Calculated properties

| Crystal | Symmetry | Method | E_f [eV atom⁻¹] |
|---|---|---|---|
| Hf2Nb3Ge4 | Pnma, orthorhombic | r2SCAN | -0.69 |
| Mn2Co | Imma, orthorhombic | r2SCAN | -0.11 |
| C16H10F4O2S2 | C2/c, monoclinic | r2SCAN+rVV10 | -0.31 |
| DyCoSn2 | P-1, triclinic | r2SCAN | -0.39 |
| Sc2Ni2Bi | P4/mbm, tetragonal | r2SCAN | -0.49 |
| BaCu2Zn | R-3m, rhombohedral | r2SCAN | -0.13 |
| KLaCdBr6 | P-31c, trigonal | r2SCAN+rVV10 | -1.76 |
| MoTeSe | R3m, rhombohedral | r2SCAN+rVV10 | -0.50 |
| Nb14WMn | P4/mmm, tetragonal | r2SCAN | 0.01 |
| KPbRhBr6 | P-31c, trigonal | r2SCAN+rVV10 | -0.97 |
| B2 DyCd | - | r2SCAN | -0.39 |
| TiIrSn | Cm, monoclinic | r2SCAN | -0.73 |